Calculated properties

crystal & case & method & remark & shift of the electron Schottky barrier at the upper interface relative to the unmodified interface [eV] \\
\hline
a shorted capacitor of polar (Pca21) Hf0.5Zr0.5O2 (001) between Mo(110) electrodes & 8 cation planes thick, ordered alloy, bcc Mo strained to fit the film, abrupt single-domain model, polarization counted from cubic fluorite, with Nb in place of the metal of the electrode's first plane at its top interface, polarized toward the top interface & r²SCAN+rVV10 & not checked against measurements & -0.31 \\